DFT results

monoclinic Ag4SeF2 in P2_1/m
functional: HSE
remark: doubtful
calculated band gap: 0.41 eV

hexagonal Ni7Pt in P-6m2, (0001) plane strained biaxially by +1.2%
functional: SevenNet-l3i5 (machine-learned potential)
energy relative to the unstrained cell: 3.329 meV/atom
mean in-plane stress, positive in tension: 3.734 GPa

triclinic GaAlAu2SSe3 in P1, in the unit cell of Ag2AlGaSSe3
functional: PET-MAD-S 1.6 (machine-learned potential)
bulk modulus: 34 GPa

trigonal Mn2YO6 in P-31m
functional: WC
calculated band gap: 0.00 eV